Calculated properties

Q: What does r2SCAN ΔSCF on HSE06 geometries give for a Si atom (bonded to 3 O at 1.60 to 1.66 Å and 1 Si at 2.38 Å; 1.4 Å from the defect's centre; 1.4 Å into the amorphous SiO2 from the interface) at an O vacancy (charge 0; 1.9 Å into the amorphous SiO2 from the interface) in a stack of monoclinic HfO2(001) on amorphous SiO2 (remark: atoms' shifts narrowly missed their lab check; one small model of the interface; the frozen core made Si's shifts 12% too large in test molecules)?
A: The core-level Si 2p binding-energy shift (relative to the mean line inside the amorphous SiO2 without the defect) is -1.12 eV.

Q: What does HSE06-D3(BJ)//r2SCAN+rVV10 give for the reaction B(CH3)3(g) → B(CH3)2* + CH3* (dissociative adsorption; B(CH3)2 goes to the Ge rest atom and CH3 to the Ge adatom) at an adatom and the nearest rest atom (bare Ge and bare Ge) on clean Ge(111)-2x2, adatom model (periodic surface cell, 1.66 nm²) (remark: r2SCAN+rVV10 missed its lab check on barriers)?
A: The activation barrier (from the adsorbed state) is 0.96 eV, the transition-state energy (relative to the separated reactants) is 0.42 eV, the reverse barrier is 1.20 eV and the overall barrier (largest rise from any state to a later one) is 0.96 eV.

Task: estimate the PBEsol on HSE06 geometries result for a gallium–tantalum defect pair (Ga_{Hf}–Ta_{Hf}) in HfZrO4 in Pc, monoclinic (polar orthorhombic phase, Hf and Zr in alternate (001) planes, charge +1, spin 1/2, about C1 symmetry, nucleus: O with 2 Hf at 2.03 to 2.23 Å and 1 Zr at 2.15 Å, 2.61 Å from the atom with the most spin) (remark: a lower, rearranged state exists).
Answer: isotropic ¹⁷O hyperfine coupling a -10.1 MHz, axial ¹⁷O hyperfine coupling b (A∥ = a + 2b) -18.9 MHz, quadrupole coupling eQVzz/h of ¹⁷O 1.77 MHz and net spin on the atom (in its Voronoi cell) 0.120 electrons

Q: What does optB86b-vdW on r2SCAN geometries give for zirconium diffusing interstitially in hexagonal Ta5N6 in P63/mcm, hexagonal (remark: not checked against measurements; a lower path may be missing; may be a little too low, as the path may rely on the cell's periodic images)?
A: The migration barrier (along [001]) is 6.60 eV, the upper bound on the migration barrier (in all three dimensions) is 7.09 eV, the solution energy at the highest saddle (against bulk Zr) is 6.30 eV and the migration barrier as a true interstitial, never resting on a host atom's site is 15.31 eV.

Q: What does harmonic transition-state theory on optB88-vdW//rev-vdW-DF2 give for the reaction CF3C(O)CHC(CF2)OH* → CF2C(O)CHC(CF3)O* + H* on Al/Cu-terminated η2-CuAl(001) (axes b < c < a) (remark: the same calculation in rev-vdW-DF2 missed its lab check on barriers; the surface itself rearranges)?
A: The log10 of the forward rate constant in s⁻¹ (200 °C) is 6.9, the log10 of the forward rate constant in s⁻¹ (300 °C) is 8.0, the log10 of the forward rate constant in s⁻¹ (400 °C) is 8.8 and the log10 of the backward rate constant in s⁻¹ (300 °C, per site at unit coverages) is -1.4.

Q: What does HSE06 ΔSCF on r2SCAN geometries give for an O atom (of a hydroxyl; neighbours Zn at 1.98 Å (which has 4 O), Zn at 2.12 Å (5 O), In at 2.21 Å (6 O); H at 1.026 Å; 1.03 Å from the defect) at interstitial H (charge +1; as a hydroxyl; nearest metals Zn at 2.5 Å, Zn at 2.5 Å, In at 2.7 Å, In at 2.7 Å and In at 2.8 Å) in a-InZnO (In:Zn = 5:1) (remark: a learned potential made the glass; without the cell's charged background, about 0.2 eV higher per unit of positive charge)?
A: The core-level O 1s binding-energy shift (relative to its element's mean in the defect-free film) is 1.14 eV.

Q: What does r2SCAN+rVV10 give for the ligand transfer F* + GaCl3 → Cl* + GaFCl2, which hands Cl to a top Si atom (originally bonded to 3 O and 1 F) on α-cristobalite SiO2(101) with 4.9 × 10¹⁴ F atoms per cm² (1.63 nm^2 surface supercell) (remark: not checked against measurements)?
A: The adsorption energy before reaction (negative if bound) is -0.52 eV, the reaction energy (from the separated reactants to the separated products) is 0.89 eV, the reaction energy (from the separated reactants to the adsorbed products, before desorption) is 0.22 eV and the desorption energy of the gaseous product is 0.66 eV.

Task: estimate the DFT (r2SCAN) result for the Al_Mo–Ti_Mo defect pair in cubic Mo in Im-3m, cubic (108-site supercell, r = 2.77 Å, lattice-site spacing 2.73 Å, no neighbours of the host in common).
Answer: shortest Ti-Mo distance 2.72 Å and displacement of Ti off the lattice site 0.04 Å

Task: estimate the HISS result for an O vacancy holding one H in amorphous In-Sn-Zn oxide (In:Sn:Zn = 3:1:2) (remark: a learned potential made the glass; not checked against measurements; only 6 of 12 sites gave a value; in r2SCAN it would probably ionise first at some sites).
Answer: standard deviation over sites of the lowest single-hop barrier (charge +1, H moves among the metals) 0.60 eV

Task: estimate the DFT-PBEsol result for cleavage through a sheet of Ca on Co sites in the (0001) plane of Co in P63/mmc (4.78 Ca per nm² or 1 per 4 primitive cells of the plane, neutral cell, cut between atomic planes 1.98 Å apart).
Answer: traction (at a rigid opening of 2.2 Å) 5.83 GPa

Task: estimate the DFT (r2SCAN) result for a Zn atom (bonded to 4 O; 3.14 Å from the defect) at an O vacancy (charge +2; the missing O was bonded to 2 In and 2 Zn; nearest metals Zn at 1.9 Å, In at 1.9 Å, Zn at 2.0 Å, In at 2.5 Å and Zn at 3.0 Å) in a-InZnO (In:Zn = 1:2) (remark: not checked against measurements; a learned potential made the glass; without the cell's charged background, about 0.2 eV higher per unit of positive charge; with the core hole its sign may differ).
Answer: initial-state Zn 1s binding-energy shift (relative to its element's mean in the defect-free film) -0.24 eV and initial-state Zn 1s binding-energy shift (relative to the same atom without the defect) 0.20 eV

Task: estimate the ωB97M-V/SMD//B3LYP-D4 result for the second transition state of Ge-O bond breaking during aqueous etching of GeO2 with H3PO4 (modeled by the Ge(OGeH3)(OH)2-OGeH3 cluster) (3 further explicit waters, etchant at 1 mol/L, associative path; at this point: Ge-O breaks).
Answer: Ge-O Wiberg bond order (bond to the leaving group) 0.12, intrinsic atomic orbital charge on the central Ge 1.76 e and intrinsic atomic orbital charge on the leaving O -0.84 e

Task: estimate the r2SCAN with semicore states result for a Ga atom (bonded to 5 O at 1.86 to 2.03 Å) in amorphous mixed oxide of indium, gallium and zinc in the atomic proportions 1:4:1 (pristine structure from quench run 3) (remark: such values missed their lab check; a learned potential made the glass; the sign means little, as η is near 1).
Answer: quadrupole coupling C_Q of ⁷¹Ga -9.7 MHz

Task: estimate the rev-vdW-DF2 result for diffusion of subsurface C toward the Ni/Si-terminated NiSi(111) surface (cell axes b < a < c, 1.3 C per nm², starting at the favoured site 2.15–4.3 Å deep and ending at the favoured site ≤ 2.15 Å deep) (remark: not checked against measurements; not the effective barrier, as the route passes a lower minimum that would trap the atom).
Answer: energy of the saddle point relative to the starting site (without zero-point energy) 0.76 eV

Q: What does hybrid DFT (HSE06) give for germanium on the antimony site (Ge_{Sb}) in cubic Al4Sb3As in P-43m, cubic (alloy with ordered site occupancies) (remark: not checked against measurements)?
A: The highest stable charge is 0.00 e and the lowest stable charge is -1 e.

Task: estimate the rev-vdW-DF2//r2SCAN+rVV10 result for the reaction H2S(g) → SH* + H* (dissociative adsorption; SH goes to the In atom and H to the Sb atom) at two bonded surface atoms (bare In and bare Sb) on clean (110)-oriented InSb surface (periodic surface cell, 1.80 nm²) (remark: r2SCAN+rVV10 missed its lab check on barriers).
Answer: activation barrier (from the adsorbed state) 0.99 eV, transition-state energy (relative to the separated reactants) 0.38 eV and reverse barrier 0.59 eV

Task: estimate the r2SCAN+rVV10 on rescaled r2SCAN geometries result for an interstitial chlorine atom (Cl_{i}) in orthorhombic IrSi in Pnma, orthorhombic (additional low-lying site, Cl located 0.74 Å from the nearest unrelaxed Si position and adjacent to 2 Si and 3 Ir, host Si relaxed away from the lattice sites) (remark: not checked against measurements; the small cell strains the interstitial, raising its energy).
Answer: relative energy (above r2SCAN's most stable site, which has Cl next to 1 Si and 3 Ir, host Si displaced off the lattice sites; without zero-point energy) 0.07 eV

Q: What does DD-RSH-CAM give for calcium on the indium site (Ca_{In}) in cubic In3AlAs4 in P-43m, cubic (alloy with ordered site occupancies)?
A: The distance from the Ca atom to its nearest neighbour, As (charge 0) is 2.78 Å and the displacement of the Ca atom from the lattice site (charge 0) is 0.34 Å.

Task: estimate the DFT (r2SCAN) result for an O atom (bonded to 2 In and 1 Ga; 3.34 Å from the defect) at an O vacancy holding one H (charge +1; as H on metal; the missing O was bonded to 2 In and 1 Ga; nearest metals Ga at 1.8 Å, In at 2.2 Å, In at 2.3 Å, In at 3.6 Å and Ga at 3.7 Å) in amorphous mixed oxide of indium, gallium and zinc in the atomic proportions 3:2:1 (remark: such values missed their lab check; a learned potential made the glass).
Answer: quadrupole coupling C_Q of ¹⁷O -3.61 MHz and field-gradient asymmetry η 0.81

Q: What does BEEF-vdW on rev-vdW-DF2 geometries give for an ordered monolayer of the silanetriol C10H7F17O3Si (O-H* + R-Si(OH)3 → O-Si(OH)2R* + H2O, R = 1H,1H,2H,2H-perfluorodecyl) on hydroxylated wurtzite ZnO(0001), with 5.6 bridging OH per nm² (2.22 × 10¹⁴ molecules/cm², 2 per cell) (remark: this kind of calculation missed its lab check; the polar slab has an unscreened field; such changes were mostly too negative; the silanes aren't cross-linked; protons moved, so the layer isn't quite the equation's product; includes a rearrangement of the surface)?
A: The change in work function on coating (the step in the vacuum level, with no band bending) is 2.51 eV.

Q: What does PBE0-D3(BJ) on r2SCAN+rVV10 geometries give for the reaction La-O + H2 → La-H + H-O of one molecule with one La-O bond in vitreous LaAlO3 (one representative scissile bond (2.64 Å), attacked La centre bound to 7 O, leaving-group O bound to 2 Al and 1 La at 92° and 113° to the scissile bond) (remark: a learned potential made the glass; the attacked bond doesn't fully break)?
A: The calculated gap of the cell at Γ (at the transition state) is 4.87 eV and the calculated gap of the cell at Γ (in the product) is 5.46 eV.

Q: What does HSE06+D3(BJ) give for a regular Hf-O bond near the interface of amorphous HfO2 on monolayer WS2 (2.2 Å into the amorphous HfO2 from interface 1, total charge 0, reaction: Hf-O + HF → Hf-F + H-O) (remark: one path at one site in one model; the start was held apart, and is no minimum; a doubtful saddle; no saddle lies above both ends; not checked against measurements)?
A: The forward barrier is 0.00 eV.

Q: What does BEEF-vdW on rev-vdW-DF2 geometries give for an ordered monolayer of the phosphonic acid C2H7O3P (R-PO(OH)2 → RPO3H* + ½ H2, R = ethyl) on clean Rh(111) single-crystal surface (3.22 × 10¹⁴ molecules/cm², 1 per cell) (remark: this kind of calculation missed its lab check; such changes were mostly too negative)?
A: The change in work function on coating is -1.28 eV.

Task: estimate the DFT (r2SCAN) result for a Zn atom (bonded to 5 O; to 4 O without the defect; 2.69 Å from the defect) at interstitial H (charge -1; as a hydroxyl; nearest metals In at 2.7 Å, Zn at 2.7 Å, Zn at 2.7 Å, Ga at 2.9 Å and Zn at 3.0 Å) in amorphous In-Ga-Zn oxide (In:Ga:Zn = 2:1:2) (remark: not checked against measurements; a learned potential made the glass; metals trap two of the electrons, and in HSE06 such forms are almost never as stable as charge +1; includes a lasting rearrangement of the glass; without the cell's charged background, about 0.2 eV higher per unit of positive charge; with the core hole its sign may differ).
Answer: initial-state Zn 1s binding-energy shift (relative to its element's mean in the defect-free film) -0.42 eV and initial-state Zn 1s binding-energy shift (relative to the same atom without the defect) -0.34 eV

Task: estimate the ωB97M-V/SMD//B3LYP-D4 result for the transition state in the aqueous oxidation of the Si-Ge bond of SiH2(GeH3)-GeH3 (a cluster model of SiGe) by Br2 (3 further explicit waters, etchant at 1 mol/L, one-step oxidation; at this point: Si-O forms, Ge-Br forms, Si-Ge breaks, Br-Br breaks and H transfer).
Answer: Si-Ge Wiberg bond order (bond to the leaving group) 0.66, intrinsic atomic orbital charge on the central Si 0.32 e and intrinsic atomic orbital charge on the leaving Ge 0.33 e

Q: What does hybrid DFT (HSE06) give for a vacancy of P in zinc-blende GaP in F-43m (net spin 1 μB at charge -2 and 0 μB at charge -3) (remark: one charge is never the lowest (negative U); the same atoms are lower as another defect)?
A: The mass-weighted displacement ΔQ between the charge states (-2/-3) is 4.99 amu^½ Å and the largest displacement of an atom between the charge states (-2/-3) is 0.30 Å.

Q: What does r2SCAN+rVV10 give for the ligand transfer F* + SiHCl(CH3)2 → Cl* + SiHF(CH3)2, which hands Cl to a top Cd atom (originally bonded to 7 F) on CdF2 (111) (1.50 nm^2 surface supercell)?
A: The length of the new Cl-Cd bond in the product is 2.67 Å.

Q: What does RPBE//rev-vdW-DF2 give for adsorbed SiH3N(CH3)2 on the silicon-terminated (10-12) surface of NbSi2 already bearing 3.9 N(CH3)2 per square nanometer (cell cross-section 1.53 nm^2) (remark: the same calculation in rev-vdW-DF2 missed its lab check on clean surfaces; an adsorbed state may be short-lived; it may split as it lands; it binds differently on the clean surface)?
A: The change in adsorption energy from the clean surface (positive if weaker) is 0.88 eV.

Task: estimate the hybrid DFT (HSE06) result for wurtzite AlN with Sr on 12.5% of the cation sites and Hf on 12.5% of the cation sites (stress-free, one quasi-random Al36Sr6Hf6N48 cell).
Answer: longitudinal sound speed along c at open circuit 7.68 km/s

Q: What does CCSD(T)//ωB97X-D3(BJ) give for the gas-phase monomerization of [MgBr2]2 (remark: not checked against measurements)?
A: The bond dissociation energy at 0 K is 1.66 eV.

Task: estimate the PBE0-D3(BJ) on r2SCAN+rVV10 geometries result for the reaction Ti-O + HCl → Ti-Cl + H-O of one molecule with one Ti-O bond in vitreous SrTiO3 (single site picked for low TS energy, d(Ti–O) = 1.79 Å, attacked Ti coordination 5 O, leaving O coordination 2 Ti + 1 Sr, angles to the bond at that O = 106°, 157°) (remark: a learned potential made the glass).
Answer: calculated gap of the cell at Γ (before the molecule comes) 5.65 eV

Q: What does transition-state theory on r2SCAN+rVV10 give for the etch step (*N)2(*NH)Si(NH2) + HF(g) + H2O(g) → (*N)(*NH)SiF(NH2) + *NH + H2O(g) (HF breaking the Si-N back bond (to *N), with H2O as the proton's relay) on β-Si3N4(0001) surface with 6.0 NH2 and 6.0 NH groups per nm² (1.50 nm^2 surface supercell) (remark: this method missed its lab check on barriers)?
A: The log10 of the rate constant of crossing the barrier in s⁻¹ (from the adsorbed state, 25 °C) is -27.8, the log10 of the rate constant of crossing the barrier in s⁻¹ (from the adsorbed state, 250 °C) is -10.4 and the log10 of the rate constant of crossing the barrier in s⁻¹ (from the adsorbed state, 600 °C) is -1.1.